Computed values

| crystal | space group | method | result |
|---|---|---|---|
| Sc<sub>2</sub>Se<sub>3</sub> (scandium(III) selenide) | Immm, no. 71 | r2SCAN, of the electrons alone, at long wavelengths | refractive index n 2.936; Δn 0.207 |
| ZnGa2SiN4 | Pmn21 | r2SCAN meta-GGA | m<sub>h</sub>* along the heaviest direction 1.95 m_0; vertical energy spacing from the valence band edge to the next band below 0.42 eV; minimum energy separation to the next conduction band for states near the CBM 2.23 eV; closest approach in energy of the top valence band to the next lower band around the VBM 0.01 eV; energy of the lowest opposite-spin conduction state above the conduction band minimum 0.00 eV; depth of the highest opposite-spin valence state below the valence band maximum 0.00 eV |
| UOI<sub>4</sub> | I4/m, no. 87 | r2SCAN meta-GGA | maximum n-type power factor along the best axis at 600 K (τ = 10 fs) 13.1 μW/(cm K²); (S²σ)_max for hole doping along the highest-PF axis (CRTA, τ = 10 fs, T = 600 K) 27.2 μW/(cm K²); conductivity effective mass at an electron concentration of 10²⁰ cm⁻³ and 600 K 12.46 m_0; hole conductivity effective mass m*<sub>c</sub> (p = 10²⁰ cm⁻³, T = 600 K) 1.56 m_0; two-signed S(600 K) -133 uV/K |
| SnBrF | Ama2, no. 40 | r2SCAN meta-GGA | total magnetic moment per atom 0.00 Bohr magnetons per atom |
| KNaSe3 | Cmc21 | DFT (PBE) | total magnetic moment per atom 0.00 Bohr magnetons per atom |
| SrPbS2 | P4/mmm | vdW-DF-cx | total magnetic moment per atom 0.00 Bohr magnetons per atom |
| Cs<sub>2</sub>B<sub>12</sub>Br<sub>12</sub> | R-3, no. 148 | r2SCAN+rVV10 | heat of formation -0.77 eV per atom |
| ScO | Fm-3m | r2SCAN meta-GGA | smallest principal value of ħω_p 7.74 eV; solar absorption efficiency of a flat surface 9 %; visible light transmittance of a film 200 nm thick 0.0 % |
| LuMgCo<sub>2</sub>B<sub>8</sub> | Amm2, no. 38 | DFT (PBEsol) | direction-averaged CLTE (PBEsol, full QHA, T = 300 K) 7.2 ppm/K; PBEsol percentage of the other modes' thermal expansion cancelled at 300 K by phonons that stiffen on expansion 0.0 % |
| K<sub>2</sub>NbO<sub>3</sub>(OH) | Cm, no. 8 | at 0 K, r2SCAN | largest component of the clamped Pockels tensor 75.03 pm/V; maximum clamped electro-optic figure of merit n³r 557.1 pm/V; maximum clamped EO figure of merit n³r/ε<sub>r</sub> (ε<sub>r</sub> in the field direction) 15.79 pm/V |
| NaTlB<sub>2</sub>S<sub>6</sub> | P-1, no. 2 | r2SCAN+rVV10 | heat of formation -0.58 eV per atom |
| CsBrCl2 | Pnma | DD-r2SCANH with spin-orbit coupling | energy by which the lowest direct gap exceeds the band gap with the DD-r2SCANH functional 0.03 eV |